Calculated properties

| Formula | Symmetry | Method | Bulk modulus B0 [GPa] | measured |
|---|---|---|---|---|
| Y3Fe5O12 | Ia-3d | r2SCAN+U | 165 | bulk modulus = 163.1 GPa (garnet, single crystal, 298 K, from single-crystal stiffnesses) |